Simulation summary

Task: estimate the GGA-PBEsol result for random substitution of ruthenium by bromine in Ru (space group P63/mmc) (c = 3.1/100 per lattice site).
Answer: shortest distance from Br to the nearest Br 2.98 Å, shortest distance from Br to the nearest Ru 2.44 Å and shortest distance from Ru to the nearest Ru 2.52 Å